DFT results

Q: What does rev-vdW-DF2//r2SCAN+rVV10 give for the reaction O-[C4H12NSi]* + Hf(NMe2)4 → O-Hf(NMe2)3* + [C4H12NSi]NMe2* (Hf(NMe2)4 = tetrakis(dimethylamido)hafnium) at a full inhibitor layer of bis(dimethylamino)dimethylsilane (bound by SiMe2(NMe2)2 + H* → SiC4H12N* + C2H7N; 2.0 per nm²), less one molecule per cell, on amorphous TiO2 with 4.1 OH per nm² (1.46 nm² cell) (remark: not checked against measurements; from a constrained structure, not a true saddle; one patch of a glass that a learned potential made; the true top may be higher)?
A: The TS energy relative to separated reactants is 0.11 eV and the activation energy from the adsorbed state is 1.70 eV.

Task: estimate the PBEsol on HSE06 geometries result for S replacing O in monoclinic hafnium oxide (space group P2₁/c) (charge -1, spin 1/2, on the O site with 3 Hf at a mean 2.08 Å, about C1 symmetry, nucleus: Hf with 6 O at 2.14 to 2.26 Å and 1 S at 2.39 Å, with the most spin) (remark: hardly checked against measurements for such a metal; the orbital term is left out, and may be large; the isotropic part lacks core polarization).
Answer: ¹⁷⁷Hf Fermi contact hyperfine interaction -4.66 MHz and ¹⁷⁷Hf dipolar HFC A_dip (A∥ = A_iso + 2A_dip) 5.59 MHz

Q: What does r2SCAN + spin-orbit coupling give for cubic Ag₂GeLi (space group Fm3̄m) (remark: not checked against measurements)?
A: The Drude plasma frequency squared, (ħω_p,D)² is 45.2 eV².

Task: estimate the r2SCAN with half a core hole result for an O atom (neighbours Ga at 1.85 Å (which has 5 O), In at 2.02 Å (6 O), In at 2.22 Å (6 O)) in amorphous oxide of In and Ga in the atomic ratio 1:1 (quenched sample no. 2, free of defects, convolved with a 1 eV broadening function, energies calibrated on the observed peak of ZnO) (remark: such values missed their lab check; a learned potential made the glass).
Answer: position of the 5th of 5 absorption peaks at the O K edge 546.1 eV

Task: estimate the CCSD(T)//PBE0-D3(BJ) result for the gas-phase reaction GeBr4 + H2O → GeBr3(OH) + HBr (remark: not checked against measurements; the barrier from the reactants' complex may be much higher).
Answer: HTS − ΣH(separated reactants) at 298 K, one step 103.0 kJ mol⁻¹

Task: estimate the HSE06-D3(BJ)//r2SCAN+rVV10 result for the reaction Hf* + PMe3(g) → Hf(PMe3)* at the added Hf atom (originally bonded to 6 F) on HfF₄(100) with one added HfF₄ unit (periodic surface cell, 1.52 nm² in area) (remark: not checked against measurements).
Answer: reaction energy of the ligand's uptake -1.60 eV

Task: estimate the r2SCAN+rVV10 result for (dimethylamino)trimethylsilane adsorbed on (0001) surface of ruthenium with all fcc hollow sites occupied by hydrogen atoms (1.01 nm² of surface per supercell).
Answer: μ_cell(after adsorption) − μ_cell(before adsorption), positive for the positive end outward 0.29 e Å, adsorption-induced work function change -0.52 eV, ZPE correction to the adsorption energy 0.00 eV and entropy change upon adsorption within the harmonic approximation, T = 250 °C, p = 1 bar -168 J/(mol K)

Task: estimate the HSE06 ΔSCF on r2SCAN+rVV10 geometries result for a C atom (in C2H7HfO2S; bonded to 3 H and O; one of 2 alike) of the adsorbed product of the step O-Hf(OMe)3* + H2S → O-Hf(OMe)2(SH)* + MeOH (earlier: Hf(OMe)4 monomer binds at O-H and loses OMe as MeOH) on SiO₂(101) (α-cristobalite, single SiOH: 4.9 nm⁻²) (coverage = 0.61/nm2) (remark: not checked against measurements; the product may have lower forms).
Answer: C 1s BE shift referenced to C with 3 H and one O as bonded neighbours in Hf(OMe)4 vapour -0.13 eV

Q: What does r2SCAN+rVV10 give for rearranged NH₂/NH-terminated amorphous Si₃N₄ after adsorption of 6.9 HCl/nm² (periodic surface cell, 1.16 nm² in area) (remark: a rebuilt layer, which a real surface needn't reach; one patch of a glass that a learned potential made)?
A: The mean Bader charge of added Cl bonded to 1 Si is -0.79 e and the d(Cl-Si), mean for added Cl bonded to 1 Si is 2.064 Å.

Task: estimate the harmonic transition-state theory on rev-vdW-DF2 result for CH₃CH₂CH₂* dissociation to CH₃CHCH₂* + H* at the (111) surface of nickel (remark: this method missed its lab check on barriers).
Answer: log10(k1/s⁻¹), forward step, T = 200 °C 12.1, log10(k1/s⁻¹), forward step, T = 300 °C 12.2, log10(k1/s⁻¹), forward step, T = 400 °C 12.3 and log10 of the backward rate constant in site⁻¹ s⁻¹ at 300 °C and unit coverages 8.0

Task: estimate the r2SCAN + Landauer transport result for the Σ51 (117)[1-10] symmetric tilt grain boundary in fcc Cu (remark: this method missed its lab check).
Answer: resistance-area product 0.123 fΩ m², mean electron reflectivity 12.2 % and Landauer conductance per unit area 0.9868 ×10¹⁵ S/m²

Q: What does HSE06 ΔSCF on r2SCAN geometries give for a F–O defect pair (F_N–O_N) in gallium nitride (GaN) (charge +1, atom: F with 3 Ga at 1.91 to 2.43 Å, part of the defect) (remark: such values missed their lab check, which had only other elements)?
A: The F 1s binding energy minus that of fluorine substituting for nitrogen in charge state +2 is -1.35 eV.

Q: What does DFT-PBEsol give for Ca-doped m-ZrO₂ (P21/c), 6.25 cat% Ca, with 3.12% compensating O vacancies (εxx = εyy = -2% referred to the polar phase's (001) plane, this phase's own lowest-energy orientation, one SQS realization, Zr₃₀Ca₂O₆₂) (remark: not checked against measurements)?
A: The calculated VBM–CBM gap (counting any defect levels) is 3.5 eV.

Task: estimate the harmonic transition-state theory on optB88-vdW//rev-vdW-DF2 result for the dissociation of adsorbed MoCl into adsorbed Mo and Cl on Mo(110) with 14.3 preadsorbed Si atoms per nm² (slab area 1.12 × 10⁻¹⁴ cm² per cell) (remark: the same calculation in rev-vdW-DF2 missed its lab check on clean surfaces' barriers; the surface itself rearranges; the barrier may be too high, as the path starts above the reactants' lowest state).
Answer: log10(k1/s⁻¹), forward step, T = 200 °C 5.1, log10(k1/s⁻¹), forward step, T = 300 °C 6.4, log10(k1/s⁻¹), forward step, T = 400 °C 7.2 and log10 of the backward rate constant in site⁻¹ s⁻¹ at 300 °C and unit coverages 8.0

Task: estimate the a mean-field microkinetic model on r2SCAN+rVV10//rev-vdW-DF2 (worse than guessing on published processes) result for thermal ALD of NiSi2 on Si-terminated NiSi2(111) from Ni(iPr-dad)2, then SiCl4, then H2 (doses: 10 Pa for 2 s then 100 Pa for 10 s then 100 Pa for 10 s, with 5 s purges, iPr-dad: 1,4-diisopropyl-1,4-diazabutadiene) (remark: this model missed its lab check; growth from the precursor alone may be false; the model has no sink for the precursor's carbon, so any that stays limits growth; no growth of NiSi2; that may be false, as this functional puts deposition too far uphill).
Answer: net Ni GPC at 100 °C 0.00 atoms/nm² and net Si GPC at 100 °C 0.00 atoms/nm²

Q: What does LAK on r2SCAN geometries give for an O atom (bonded to 1 In, 1 Ga and 1 Zn; 3.41 Å from the defect) at an O vacancy (charge 0; the missing O was bonded to 1 In, 1 Ga and 1 Zn; nearest metals Zn at 1.7 Å, Ga at 1.7 Å, In at 2.5 Å, Ga at 2.6 Å and In at 2.9 Å) in amorphous form of InGaZnO₄ (remark: such values missed their lab check; a learned potential made the glass; includes a lasting rearrangement of the glass)?
A: The ¹⁷O quadrupolar coupling constant C_Q is -2.49 MHz.

Q: What does DFT-HSE06 give for N on Ge's site in diamond-cubic Ge (space group Fd-3m) (in its lowest form at each charge)?
A: The relaxation volume at charge -1, Fermi level at the top of the valence band is -20.0 Å3, the defect relaxation volume in charge state -1 at EF = E_CBM is -28.2 Å3, the biaxial strain coefficient of the formation energy ((001) plane, tensile strain positive) in charge state -1, Fermi energy at the valence-band maximum is 117 meV/%, the dE_f/dε for uniaxial stress ∥ [110] (ε > 0 in tension, q = -1, EF = E_VBM, min. over orientations) is -9 meV/% and the maximum strain derivative of the defect formation energy over orientations, uniaxial tension along [110], charge state -1, Fermi level at the VBM is 124 meV/%.

Task: estimate the r2SCAN+rVV10 result for CoCp(CO)2 adsorbed on amorphous Al2O3 with 7.2 F per nm² (not dissociated, surface concentration 0.90E14 cm-2) (remark: one small patch, and a learned potential made the glass; the surface is metastable, as it has a lower form; a bond of the surface opens).
Answer: net QTAIM charge of the adsorbate 0.02 e and adsorption-induced change in vacuum level, ΔE_vac -0.92 eV

Q: What does rev-vdW-DF2 give for Ta(NH2)Br3 adsorbed on N-terminated ε-TaN(10-11) (remark: some starts fell apart, so it may be short-lived)?
A: The longest N-H bond length in the adsorbate is 1.03 Å.

Task: estimate the r2SCAN+rVV10 result for the reaction PH3(g) + H* → PH2* + H2(g) (exchange with a surface group; the two bonds swap partners) at a surface Si atom on H-covered Si(001)-2×1, strained by +1.5% in its plane (2.44 nm² cell).
Answer: d_P-Si (new bond, final state) 2.27 Å

Task: estimate the ωB97M-V//r2SCAN+rVV10 result for RuCpEt(CO)2 adsorbed on diamond(100)-(2×1), with one H on each dimer atom (not dissociated, surface concentration 0.99E14 cm-2) (remark: not checked against measurements).
Answer: adsorption energy, negative when adsorption is favourable -0.73 eV

Task: estimate the DFT-r2SCAN result for ZrO₂:(Lu,Ta) in the polar Pca2₁ phase, on 6.25% and 6.25% of cation sites respectively (cell and ions relaxed to zero stress, single Zr₂₈Lu₂Ta₂O₆₄ SQS cell) (remark: not checked against measurements).
Answer: a-axis lattice constant 5.284 Å, unit-cell dimension along the b axis 5.071 Å and lattice constant c 5.098 Å

Q: What does DFT-r2SCAN give for nitrogen substituting for oxygen in amorphous indium zinc oxide with In:Zn = 1:3 (charge +1, as N bonded to an O, with O bonded to Zn at 1.99 Å, In at 2.21 Å, In at 2.27 Å, and N bonded to Zn at 2.01 Å, In at 2.20 Å, In at 2.23 Å) (remark: a learned potential made the glass)?
A: The oxygen–nitrogen bond length is 1.525 Å, the highest defect-mode frequency in the harmonic, fixed-host approximation is 757 1/cm, the Bader charge q_Bader of that O is -0.92 e and the Bader charge q_Bader of that N is -0.83 e.

Task: estimate the ωB97M-V/SMD//B3LYP-D4 result for HF₂⁻-induced Si–Si bond breaking in water at a Si(OH)F-Si edge position of the H-passivated Si10 cage mimicking Si(100) (3 extra explicit H2O, [etchant] = 1 M, associative pathway) (remark: this method missed its lab check).
Answer: ΔG of the reactant complex vs. separated reactants (25 °C) 13.5 kJ mol⁻¹, relative Gibbs energy of TS1 (Si-F formation, 25 °C, separated reactants taken as zero) 25.8 kJ mol⁻¹, ΔG for forming the first intermediate, an adduct, from the separate reactants at 25 °C 4.2 kJ mol⁻¹, free energy of the second transition state (Si–Si bond breaking) with respect to the isolated reactants at 25 °C 27.0 kJ mol⁻¹, ΔG of the second intermediate vs. separated reactants (bond broken, new group bound to the center, 25 °C) 20.1 kJ mol⁻¹ and relative Gibbs energy of the third transition state (hydrogen transfer, 25 °C, separated reactants = 0) 27.7 kJ mol⁻¹